First-principles data

crystal  space group  case  functional  remark  result
BaPt2Zn2  I4/mmm, no. 139  -  r²SCAN  -  N(E) within ~0.4 eV of EF 0.344 states/eV per atom
Pd7Cu  Fm-3m, no. 225  Fe at the Cu position (FeCu), substitution level 1/4  MS-B86bl  doubtful  N(E) within ~0.4 eV of EF 1.159 states/eV per atom; net spin magnetisation per cell 13.67 μB
TaMoS2Se2  P3m1  -  HISS  -  N(E) within ~0.4 eV of EF 0.282 states/eV per atom
CrZrCN  R3m, no. 160  -  SCAN  not the ground state  N(E) within ~0.4 eV of EF 0.231 states/eV per atom; spin polarization around the Fermi energy 51.84 %; highest spin magnetic moment among all atomic sites 2.731 μB
PtPdAl  Pnma, no. 62  Zn at the Al position (ZnAl), substitution level 1/8  PBEsol  -  N(E) within ~0.4 eV of EF 0.345 states/eV per atom
VZn2Ga  P4/mmm, no. 123  neutral Zn on the Ga site (Zn_Ga), periodic cell with 32 atoms  HSE06  -  N(E) within ~0.4 eV of EF 0.251 states/eV per atom
Ca5Bi3O12  P-62m, no. 189  neutral interstitial Bi (Bi_i), periodic cell with 40 atoms  r²SCAN-L  -  N(E) within ~0.4 eV of EF 0.160 states/eV per atom
LaPt4Zn6  P-6m2, no. 187  neutral Pt monovacancy (VPt) (10-fold site), periodic cell with 33 atoms  sX-LDA  -  N(E) within ~0.4 eV of EF 0.324 states/eV per atom
PdPtSi  P4/nmm, no. 129  -  r²SCAN  -  N(E) within ~0.4 eV of EF 0.208 states/eV per atom; Hill-averaged shear modulus GH 59.05 GPa; modulus of elasticity (Hill average) 160.3 GPa; elastic stiffness constant C11 247.8 GPa; elastic stiffness constant C12 159.5 GPa; elastic stiffness constant C13 130.3 GPa
Zr4V2C3N3  P3m1, no. 156  Mo at the vanadium position (Mo_V) (next to 6 N), substitution level 1/6  r²SCAN+rVV10  -  N(E) within ~0.4 eV of EF 0.337 states/eV per atom; spin polarization around the Fermi energy 25.72 %; net spin magnetisation per cell 2.886 μB; highest spin magnetic moment among all atomic sites 1.678 μB
BaZn2Ga6  P4/mmm, no. 123  -  HSEsol  doubtful  N(E) within ~0.4 eV of EF 0.285 states/eV per atom
BaPt3Cu2  P6/mmm  neutral Cu vacancy, 36-atom cell  HISS  -  N(E) within ~0.4 eV of EF 0.232 states/eV per atom
YPtPdIn  P-3m1, no. 164  neutral Pt monovacancy (VPt), periodic cell with 32 atoms  revTPSS  -  N(E) within ~0.4 eV of EF 0.541 states/eV per atom
Zr5Si4  P63/mcm  Ge substituting for Si (13-fold site), 1 in 16  HSE06  -  N(E) within ~0.4 eV of EF 0.379 states/eV per atom
Ti3NbAl2C2  P3m1, no. 156  neutral Nb on the Ti site (NbTi) (site 3 of 3), periodic cell with 32 atoms  LDA  -  N(E) within ~0.4 eV of EF 0.368 states/eV per atom
Co7Pd4Ni3  P3m1, no. 156  Zn at the Co position (ZnCo) (site 1 of 7), with 14.3% zinc  SOGGA11  -  N(E) within ~0.4 eV of EF 1.276 states/eV per atom; spin polarization around the Fermi energy -55.57 %; net spin magnetisation per cell 13.01 μB; highest spin magnetic moment among all atomic sites 1.796 μB
IrCu7  Fm-3m, no. 225  Ni at the Cu position (NiCu) (next to 10 Cu and 2 Ir), substitution level 1/28  PBEsol  -  N(E) within ~0.4 eV of EF 0.554 states/eV per atom
La4Ir4ZnPd3  P2/m, no. 10  -  PBEsol  -  N(E) within ~0.4 eV of EF 0.633 states/eV per atom; Hill-averaged shear modulus GH 47.22 GPa; modulus of elasticity (Hill average) 128.1 GPa; highest Gamma-point phonon wavenumber of the calculated cell 251.4 1/cm; E_mix (ref. LaIrPd and LaIrZn, both Imma) -22.97 meV atom⁻¹; VRH Poisson's ratio 0.357
HfPd2In  P4/mmm, no. 123  neutral Pd monovacancy (VPd), periodic cell with 32 atoms  HSE06  -  N(E) within ~0.4 eV of EF 0.369 states/eV per atom
BaBi2  I41/amd, no. 141  -  SOGGA  -  N(E) within ~0.4 eV of EF 0.527 states/eV per atom
SiCo3Ge2  P6/mmm, no. 191  -  LDA  doubtful  N(E) within ~0.4 eV of EF 0.605 states/eV per atom
CuAl2O4  I41/amd  -  OFR2  -  N(E) within ~0.4 eV of EF 0.450 states/eV per atom; spin polarization around the Fermi energy -83.55 %; highest spin magnetic moment among all atomic sites 0.644 μB
Ba2Pd6CuP  R-3m, no. 166  -  HISS  -  N(E) within ~0.4 eV of EF 0.213 states/eV per atom
Ca6Zn5Ga  Cmmm, no. 65  neutral Zn monovacancy (VZn) (site 1 of 3), periodic cell with 36 atoms  GAM  -  N(E) within ~0.4 eV of EF 0.682 states/eV per atom